Crystal	Case	Method	Remark	Arrhenius activation energy of the surface reaction starting from the adsorbed state at 250 °C [eV]	lg(A/s⁻¹) for the forward reaction of the adsorbed reactant, T = 250 °C	log10 k_fwd (k_fwd in s⁻¹, adsorbed reactant) at 250 °C	Base-10 logarithm of the reverse rate coefficient in s⁻¹ at 250 °C	log10 of the reaction probability per surface collision at 250 °C
dried amorphous SiO2, with strained, exposed Si and 1.4 free OH per nm²	reaction GeH4 → GeH3* + H* (with the H going to the surface's O, opening one of the surface's Si-O bonds), 1.45 nm² cell, gas at 10 Pa	transition-state theory on r2SCAN+rVV10	this method missed its lab check on sticking probabilities; one patch of a glass that a learned potential made; the slab has a lower form	1.22	12.0	0.2	-5.6	-11.9